Computed values

Zr2Ta2C3 (C2/m), interstitial P; r²SCAN; binding energy of one added P atom -0.16 eV; volume that one added P atom takes up 10.8 Å³; change of the cell's net moment with one P atom added 0.00 μB
triclinic cobalt nickel silicide (CoNi7Si8) (P-1), phosphorus in an interstitial position; r²SCAN (remark: with the framework broken); binding energy of one added P atom -2.42 eV
hexagonal gallium zirconium nitride (GaZr4N3) (P6_3/mmc), phosphorus in an interstitial position; r²SCAN; binding energy of one added P atom 0.16 eV; volume that one added P atom takes up 4.1 Å³; change of the cell's net moment with one P atom added 0.00 μB
orthorhombic intermetallic LaAu2In4 (Pnma), phosphorus in an interstitial position; r²SCAN; binding energy of one added P atom -0.90 eV; volume that one added P atom takes up 28.4 Å³; change of the cell's net moment with one P atom added 0.00 μB
tetragonal Pt4Sr2Si2As (I-4m2), phosphorus in an interstitial position; r²SCAN; binding energy of one added P atom 0.09 eV; volume that one added P atom takes up 25.6 Å³; change of the cell's net moment with one P atom added 0.00 μB
monoclinic zirconium nitride (Zr6N5) (C2/m), phosphorus in an interstitial position; r²SCAN; binding energy of one added P atom 0.36 eV; volume that one added P atom takes up 12.9 Å³; change of the cell's net moment with one P atom added 0.00 μB
rhombohedral tantalum vanadium carbide (TaV2C2) (R-3m), phosphorus in an interstitial position; r²SCAN; binding energy of one added P atom -0.80 eV; volume that one added P atom takes up 12.1 Å³; change of the cell's net moment with one P atom added 0.00 μB
trigonal indium telluride (In2Te) (P-3m1), phosphorus in an interstitial position; r2SCAN+rVV10; binding energy of one added P atom -0.98 eV; volume that one added P atom takes up 40.0 Å³; change of the cell's net moment with one P atom added 0.00 μB